Crystal & Space group & System & Method & Result \\
\hline
Ni2Ga2Al & No. 164 & - & LDA & density of states N(E) averaged over approximately EF ± 0.2 eV 0.263 states/eV per atom \\
MoRuIrO6 & No. 156 & -1% equibiaxial strain in (0001) & LDA & density of states N(E) averaged over approximately EF ± 0.2 eV 0.368 states/eV per atom; spin polarization near EF -21.15 %; highest spin moment of any atom 1.469 μB \\
Pt4AgTiCu4 & Pmmm & -1.5% biaxial strain in the (100) plane & PBEsol & density of states N(E) averaged over approximately EF ± 0.2 eV 0.499 states/eV per atom; strain energy per atom 5.484 meV per atom; average in-plane normal stress (+ tensile, − compressive) -4.219 GPa \\
CdBiP & No. 5 & in the CdSbP lattice & PBEsol & density of states N(E) averaged over approximately EF ± 0.2 eV 0.062 states/eV per atom \\